Simulation summary

Q: What does PET-MAD-S 1.6 (machine-learned potential) give for Al2SbAs (P-4m2) (1 + 1 superlattice)?
A: The Debye temperature from elastic wave velocities is 322.6 K.

Task: estimate the GFN1-xTB (tight binding) result for rhombohedral Al2AsP (R3m, #160) (2/2 superlattice).
Answer: Debye temperature from elastic wave velocities 388.6 K